Computed values

We ran HSE06 on r²SCAN geometries on an O atom (bonded to 1 In, 1 Ga and 2 Zn; 2.71 Å from the defect) at an O vacancy holding one H (charge -1; as H on metal; the missing O was bonded to 2 In, 1 Ga and 1 Zn; nearest metals Ga at 1.7 Å, Zn at 2.6 Å, In at 2.6 Å, In at 3.0 Å and Zn at 3.4 Å) in low-density amorphous InGaZnO4 (4.75 g/cm³) (remark: such values missed their lab check; a learned potential made the glass; it may ionize in a larger cell; metals trap two of the electrons, and in HSE06 such forms are almost never as stable as charge +1; includes a lasting rearrangement of the glass) and found that its ¹⁷O C_Q is 2.31 MHz.